{"compound": "Al_Ti substitutional defect at the Σ5 (210)[001] STGB in B1-type TiN", "system": "solute at the most compressed Ti site of the GB, 1 atom per 0.80 nm²", "method": "r2SCAN meta-GGA", "remark": "not checked against measurements", "energy change on moving the solute from a substitutional site in bulk TiN to the segregation site [eV]": -0.02}